According to RPBE//rev-vdW-DF2, CH3Cl adsorbed on Si-terminated NbSi2(10-12) (remark: the same calculation in rev-vdW-DF2 missed its lab check) has an adsorption energy (negative if bound) of 0.14 eV and a formation energy (against CH4(g), HCl(g) and H2(g)) of 1.08 eV.

According to r²SCAN+rVV10, a surface Ru atom (bonded to H and 9 Ru, and to C of the adsorbate; level with the adsorbate-free surface's top heavy atom; one of 4 alike) beside intact adsorbed Pt(MeCp)Me3 on bare Ru(0001) surface (adsorption density 0.99 nm⁻²) (remark: partly dissociated, with a bond stretched by over 18%; at best metastable, as a reacted form is lower) has a bond length Ru-H of 1.84 Å, a shortest bond length Ru-Ru of 2.57 Å, a longest bond length Ru-Ru of 2.81 Å and a bond length Ru-C (to the adsorbate) of 2.22 Å.

According to r²SCAN+rVV10, the HF adsorption complex on clean Co(0001) (molecular adsorbate, areal density 1.19 nm⁻²) has a shortest bond from adsorbate F to surface Co of 2.45 Å and a largest change in F-H bond length on adsorption of 0.015 Å.

At the DFT (r2SCAN) level, the H_i defect in h-boron nitride (expt. lattice, Q = +1) shows a Bader charge of N (one atom 1.0 Å from the defect's centre) of -2.00 e, a Bader charge of B (mean over 3 atoms 2.0 Å from the defect's centre) of 2.21 e, a Bader charge of B (one atom 2.1 Å from the defect's centre) of 2.20 e, a Bader charge of N (mean over 3 atoms 2.5 Å from the defect's centre) of -2.22 e, a Bader charge of N (mean over 6 atoms 2.8 Å from the defect's centre) of -2.22 e and a Bader charge of B (one atom 3.2 Å from the defect's centre) of 2.23 e.

At the RPBE//rev-vdW-DF2 level, adsorbed Al(CH3)Br2 on Mo(111) (remark: the same calculation in rev-vdW-DF2 missed its lab check on binding energies) shows a harmonic free energy of adsorption at 10 Pa (200 °C) of -1.18 eV, a harmonic free energy of adsorption at 10 Pa (300 °C) of -0.90 eV and a harmonic free energy of adsorption at 10 Pa (400 °C) of -0.62 eV.

At the HSE06 at r²SCAN's lattice level, C_Si-O_i in 4H-carborundum in P63mc, #186 (4H polytype, 0 charge state, C1 symmetry) shows a bond length O-C (at the defect) of 1.401 Å and a bond length C-C (the shortest at the defect) of 1.559 Å.

At the DFT (PBEsol) level, the band of the C-H stretch of CH bonded to two C (5 modes per cell) at the reacting site after the step O-H* + SiPh(OMe)3 → O-SiPh(OMe)2* + MeOH on amorphous SiO2 with 4.1 OH per nm² (1.5 nm² cell) (remark: not checked against measurements; one small patch, and a learned potential made the glass; the product may have lower forms; rough, from few k-points) shows an infrared intensity (per cell, summed over both in-plane directions) of 17 km/mol.

According to r²SCAN+rVV10, one Ni atom on free-standing monolayer 1H-MoS2 with three empty S columns about one ring (where it lands) (remark: this method missed its lab check) has a distance from the sheet's mid-plane of 1.52 Å.

According to a collision-limit estimate on PBE0-D3(BJ), the gas-phase reaction MoF5(NHMe) → MoF5 + NHMe (remark: not checked against measurements) has a log10 of an upper bound on the high-pressure rate constant in s⁻¹ (200 °C) of -2.7, a log10 of an upper bound on the high-pressure rate constant in s⁻¹ (300 °C) of 1.2 and a log10 of an upper bound on the high-pressure rate constant in s⁻¹ (400 °C) of 3.9.

At the PBE0-D3(BJ) level, the gas-phase reaction SnPh4 → SnPh3 + Ph (remark: not checked against measurements) shows a bond dissociation enthalpy at 298 K of 321.6 kJ/mol and a reaction entropy at 298 K and 1 bar of 193 J/(mol K).

At the DFT (r2SCAN) level, a Ga vacancy with extra H near the interface of a-SiO2 deposited on a-InGaZnO4 (distance from interface 1 into the amorphous InGaZnO4: 2.6 Å) (remark: one site in one model; the glass itself may hold the carrier; the same calculation in HSE06 missed its lab check) shows a transition level above valence band of amorphous InGaZnO4 (+1/0) of 0.40 eV.

According to HSE06 on r²SCAN geometries, a Zn atom (neighbours O at 1.94, 2.10, 2.10, 2.11 and 2.19 Å; H at 1.89 Å; nearest metal Zn at 2.84 Å; 1.89 Å from the defect) at interstitial H (charge 0; as H on metal; nearest metals Zn at 1.7 Å, Zn at 1.9 Å, Zn at 2.7 Å, In at 3.0 Å and Zn at 3.1 Å) in amorphous In-Ga-Zn-O (In:Ga:Zn = 3:1:2) (remark: a learned potential made the glass; the structure isn't a minimum in HSE06; this form is never the stable one in HSE06) has a net s spin on the atom (in its PAW sphere) of -0.004 electrons, a net p spin on the atom (in its PAW sphere) of 0.003 electrons and a net d spin on the atom (in its PAW sphere) of 0.028 electrons.

At the DFT (r2SCAN) level, GaAs (gallium(III) arsenide) in F-43m, #216 (isotropic in-plane tensile strain, (100) orientation, out-of-plane lattice spacing optimized) shows a distance between the Ga-As neighbours that the load stretches most (at 0% biaxial strain) of 2.455 Å, a distance between the Ga-As neighbours that the load stretches most (at 0.8% biaxial strain) of 2.463 Å, a distance between the Ga-As neighbours that the load stretches most (at 2% biaxial strain) of 2.474 Å, a distance between the Ga-As neighbours that the load stretches most (at 4% biaxial strain) of 2.494 Å, a distance between the Ga-As neighbours that the load stretches most (at 6% biaxial strain) of 2.513 Å and a distance between the Ga-As neighbours that the load stretches most (at 8% biaxial strain) of 2.533 Å.

According to B3LYP-D4/C-PCM, TS3 of the aqueous SiF3-NHSiH3 + OH⁻ reaction (Si–N cleavage, cluster model of SiN_x) (3 further explicit waters, etchant at 1 mol/L, associative path; at this point: H transfer) has a Si-N distance (bond to the leaving group) of 2.008 Å and a magnitude of the imaginary frequency of 655 cm-1.

At the PBEsol on r²SCAN geometries level, Ga on Al's site at the antiphase boundary on (110) in NiAl in Pm-3m (with a shift of 1/2[1-11], after sliding sideways from the ideal structure) (remark: not checked against measurements) shows a segregation energy (on the site nearest the fault plane, negative if bound) of -0.123 eV.

At the RPBE on rescaled r²SCAN geometries level, a free-standing 0.62 nm thick (111) film of NiSi2 in Fm-3m (6 atomic layers, both faces Si-terminated and cut 0.78 Å above the next Ni layer, with 8 N atoms/nm² adsorbed in an ordered layer on the top face) shows a density of states at the Fermi level (per atom of the conductor) of 0.284 states/(eV atom).

According to harmonic transition-state theory on optB88-vdW//rev-vdW-DF2, Ta(NH2)Cl2* → TaCl2* + NH2* on the N-terminated ε-TaN(10-11) surface (remark: the same calculation in rev-vdW-DF2 missed its lab check on barriers) has a log10 of the forward rate constant in s⁻¹ (200 °C) of 6.5, a log10 of the forward rate constant in s⁻¹ (300 °C) of 7.7, a log10 of the forward rate constant in s⁻¹ (400 °C) of 8.6 and a log10 of the backward rate constant in s⁻¹ (300 °C, per site at unit coverages) of 4.6.

At the DD-r²SCAN level, Zr_Hf-H_i in monoclinic hafnium dioxide (spin state with total moment 0 μB for defect charge +1 and 1 μB for defect charge 0) (remark: one charge is never the lowest (negative U); such values missed their lab check) shows a vertical photoionization energy (electron release from charge 0) of 1.98 eV.

At the scalar-relativistic r²SCAN level, the carbon–thallium neutral-atom pair in isolation (putative electronic ground state) shows a highest occupied orbital energy (0.2 Å apart) of -2.53 eV, a highest occupied orbital energy (0.25 Å apart) of -2.59 eV, a highest occupied orbital energy (0.3 Å apart) of -3.68 eV, a highest occupied orbital energy (0.35 Å apart) of -4.84 eV, a highest occupied orbital energy (0.4 Å apart) of -5.49 eV and a highest occupied orbital energy (0.45 Å apart) of -6.55 eV.

According to rev-vdW-DF2, the cleavage of adsorbed SiH2Br into adsorbed SiHBr and one H adatom on the Si-terminated (021) face of TiSi2 in the C49 structure (lattice constants ordered a < c < b) (remark: this method missed its lab check; the barrier may be too low, as DFT didn't follow the whole path) has an activation barrier from the adsorbed reactant of 0.51 eV.

According to r²SCAN-D4/SMD//B3LYP-D4 with 12 explicit outer waters, the solution equilibrium [Ga(H2O)6]^3+ + C6H4NO2^- <=> [Ga(C6H4NO2)(H2O)4]^2+ + 2 H2O with water as the solvent (ligand, in any protonation state: picolinate) (remark: the same calculation in ωB97M-V/SMD missed its lab check; the method's mean absolute error on like measurements is 1.9 log units) has a log10 of the binding constant at 25 °C of 6.3.

At the ωB97X-D3(BJ) level, gaseous PbH⁻ (triplet, anion of: lead monohydride) shows a Hirshfeld charge on the Pb atom of -0.77 e, a Hirshfeld charge on the H atom of -0.23 e, a Hirshfeld spin population on the Pb atom of 1.96 and a Hirshfeld spin population on the H atom of 0.04.

According to LAK on r²SCAN geometries, an O atom (neighbours Ga at 1.85 Å (which has 3 O), Ga at 1.88 Å (4 O), Zn at 1.98 Å (5 O); 2.97 Å from the defect) at an O vacancy (charge +1; the missing O was bonded to 1 In, 1 Ga and 1 Zn; nearest metals Ga at 2.1 Å, In at 2.1 Å, Zn at 2.5 Å, Zn at 3.2 Å and Ga at 3.4 Å) in amorphous In-Ga-Zn-O (In:Ga:Zn = 1:3:6) (remark: not checked against measurements; a learned potential made the glass; this form is never the stable one in HSE06) has an isotropic ¹⁷O hyperfine coupling of -71.8 MHz, a principal ¹⁷O hyperfine value (smallest in size) of -60.7 MHz, a principal ¹⁷O hyperfine value (middle in size) of -60.8 MHz and a principal ¹⁷O hyperfine value (largest in size) of -93.8 MHz.

At the detailed balance with unit sticking on rev-vdW-DF2 level, CH2CHCHCH2 adsorbed on the Al-terminated θ-CuAl2(001) surface (remark: this method missed its lab check on binding energies) shows a log10 of the desorption rate constant in s⁻¹ (200 °C) of -0.5, a log10 of the desorption rate constant in s⁻¹ (300 °C) of 2.9 and a log10 of the desorption rate constant in s⁻¹ (400 °C) of 5.3.

According to HSE06 ΔSCF on r²SCAN geometries, an O atom (of a hydroxyl; neighbours Zn at 2.01 Å (which has 4 O), Ga at 2.09 Å (5 O), In at 2.25 Å (6 O); H at 0.990 Å; 0.99 Å from the defect) at interstitial H (charge -1; as a hydroxyl; nearest metals Zn at 2.4 Å, Ga at 2.4 Å, Ga at 2.5 Å, Ga at 2.6 Å and In at 2.7 Å) in low-density a-InGaZnO4 (ρ = 5.53 g/cm³) (remark: a learned potential made the glass; metals trap two of the electrons, and in HSE06 such forms are almost never as stable as charge +1; includes a lasting rearrangement of the glass; without the cell's charged background, about 0.2 eV higher per unit of positive charge) has a core-level O 1s binding-energy shift (relative to its element's mean in the defect-free film) of 0.98 eV.

According to r²SCAN (VASP), Al on B's site at the coherent twin boundary on (111) in BAs in F-43m (a rotation twin, charge 0) has a relaxation volume (far from the fault) of 16.8 Å³.

According to r²SCAN+rVV10, Pca2₁ Hf0.5Zr0.5O2 with 6.25% Ti on the cation sites ((001) film, -2% biaxial strain, one Hf15Zr15Ti2O64 SQS, lowest-barrier unconstrained switching path found, 32 f.u.) (remark: not checked against measurements; the path passes a structure below both polar states) has a switching barrier of 30.1 meV per formula unit.

According to ωB97M-V/SMD//B3LYP-D4, the first transition structure in the reaction where HF cleaves the Si–N bond of Si(NH2)3–NHSi(NH2)3 (a molecular model of silicon nitride) in water (3 further explicit waters, etchant at 1 mol/L, associative path; at this point: Si-F forms) has a Si-N Wiberg bond order (bond to the leaving group) of 0.79, an intrinsic atomic orbital charge on the central Si of 1.75 e, an intrinsic atomic orbital charge on the leaving N of -1.18 e and a Si-F Wiberg bond order (forming bond) of 0.18.

According to PBE0-D3(BJ)/SMD//B3LYP-D4 with no outer waters, the aqueous conversion of [Fe(H2PO2)(H2O)5]²⁺ (octahedral, sextet, ligand bound by 1 O) to [Fe(H2PO2)(H2O)6]²⁺ (pentagonal bipyramidal, sextet, ligand bound by 1 O) (balanced by liquid water; ligand, in any protonation state: hypophosphite) (remark: not checked against measurements) has a standard Gibbs energy change at 25 °C of 42.4 kJ/mol.

According to HSE06 ΔSCF, an In atom (bonded to 1 H at 1.80 Å, 2 O at 2.23 to 2.39 Å and 2 As at 2.59 to 2.63 Å; 1.0 Å into the InAs from the interface) in a stack of Al2O3 on InAs(001) (In-term.) (remark: atoms' shifts narrowly missed their lab check; one small model of the interface) has a core-level In 3d binding-energy shift (relative to the mean line inside the InAs) of -0.17 eV.

According to PBE0-D3(BJ)//ωB97X-D3(BJ), W⁻ production from gas-phase WI by electron attachment with I atom loss (remark: not checked against measurements; includes a large, rough spin-orbit shift) has a thermochemical threshold energy at 0 K of 2.14 eV.

At the rev-vdW-DF2 level, adsorbed W(CH3)6 on W(110) shows a zero-point energy change on adsorption of -0.07 eV, a net Bader charge on the adsorbate of -0.12 e, a work function change on adsorption (one adsorbate per 1.14 nm²) of -1.09 eV and a highest harmonic wavenumber of the adsorbate of 3027 cm-1.